Simulation summary

Crystal	Symmetry	System	Functional	Result
monoclinic AgNCO	#11	under biaxial strain of +1% in the (001) plane	DFT (LDA)	lowest zone-center optical phonon frequency (negative if imaginary) 33.60 1/cm
Zn3PdAg	C2/c	at 2.5 GPa	DFT-PBEsol	lowest zone-center optical phonon frequency (negative if imaginary) 50.39 1/cm
hcp Ru	P63/mmc	+1% uniaxial strain along [1-100]	EAM (force field)	lowest zone-center optical phonon frequency (negative if imaginary) 163.3 1/cm
cubic Ca-Cu-Ga compound Ca2CuGa	#225	-	DFT-PBEsol	lowest zone-center optical phonon frequency (negative if imaginary) 66.82 1/cm; electron-phonon coupling strength λ 0.557; mean free path of electrons at room temperature 4.721 nm
monoclinic ordered Sn0.1Si0.3Ge0.6	#8	+3.38% shear deformation between [010] and [100]	DFT-r2SCAN	lowest zone-center optical phonon frequency (negative if imaginary) 70.08 1/cm
tetragonal ordered W1.5Mo0.5Ru	#123	-	HSE12s	lowest zone-center optical phonon frequency (negative if imaginary) -102.0 1/cm
tetragonal Y2NiN2 (yttrium nickel nitride)	#139	-	DFT-PBEsol	lowest zone-center optical phonon frequency (negative if imaginary) 155.6 1/cm
orthorhombic Ni-Ag-Cu compound NiAgCu3	#44	ε_biax = +3% in the (001) plane, all other strains zero	DFT-PBEsol	lowest zone-center optical phonon frequency (negative if imaginary) 91.12 1/cm
orthorhombic Ca-La-Pd-Au compound CaLaPdAu	#38	-	DFT-PBEsol	lowest zone-center optical phonon frequency (negative if imaginary) 71.73 1/cm; electron-phonon coupling strength λ 0.328; mean free path of electrons at room temperature 6.742 nm
trigonal Ca-Sc-Ni-Ga compound CaScNi2Ga2	#164	-	HISS	lowest zone-center optical phonon frequency (negative if imaginary) 93.29 1/cm
tetragonal Ti-Ta-Cu compound TiTaCu	#129	pressurized to 6 GPa	DFT-HSE06	lowest zone-center optical phonon frequency (negative if imaginary) 107.7 1/cm
VRh	Cmmm	+1.6% uniaxial strain along [001], other dimensions held	SevenNet-l3i5 (machine-learned potential)	lowest zone-center optical phonon frequency (negative if imaginary) 68.12 1/cm
tetragonal Ta-Pd compound TaPd	#129	-1.6% [100] uniaxial strain	SevenNet-0 (machine-learned potential)	lowest zone-center optical phonon frequency (negative if imaginary) 85.73 1/cm
tetragonal Zr-Ag compound ZrAg2	#139	-	DFT-PBEsol	lowest zone-center optical phonon frequency (negative if imaginary) 141.4 1/cm
orthorhombic Cu2SiO3	#36	under biaxial strain of +1.6% in the (100) plane	rVV10	lowest zone-center optical phonon frequency (negative if imaginary) 58.76 1/cm
Rb2AgBr3Cl	Amm2	-	MACE-MPA-0 (machine-learned potential)	lowest zone-center optical phonon frequency (negative if imaginary) 44.19 1/cm